First-principles data

When AsInP$_{2}$ in #8 is calculated with PBEsol, the mass per unit volume is 4.973 g/cm³, the avg. NN distance r$_{NN}$ is 2.452 Å, the a is 14.34 Å, the cell parameter along the b axis is 3.845 Å, the unit-cell edge length c is 9.168 Å and the lattice parameter β (conventional cell) is 93.89 degrees. We ran PBE on WNi$_{2}$Al in #225 and found that its mass per unit volume is 10.55 g/cm³, its avg. NN distance r$_{NN}$ is 2.560 Å, its a is 5.912 Å and its mean bond length between the W site and its 8 nearest neighbours is 2.560 Å. When ZrTi$_{2}$Mo$_{3}$N$_{6}$ in #156 is calculated with PBE, the mass per unit volume is 7.541 g/cm³, the avg. NN distance r$_{NN}$ is 2.149 Å, the a is 3.038 Å, the unit-cell edge length c is 15.40 Å and the mean bond length between the Zr site and its 6 nearest neighbours is 2.255 Å. When BaSrHfNbO$_{6}$ in #216 is calculated with r²SCAN, the mass per unit volume is 7.093 g/cm³, the avg. NN distance r$_{NN}$ is 2.209 Å, the a is 8.217 Å and the mean bond length between the Nb site and its 6 nearest neighbours is 2.029 Å.